We ran r²SCAN on diffusion of the pair of substitutional O and a vacancy on N sites along the Σ17 (410)[001] symmetric tilt grain boundary in rock-salt TiN (remark: not checked against measurements) and found that its segregation energy relative to the same defect in bulk TiN (negative = favourable) is -0.28 eV.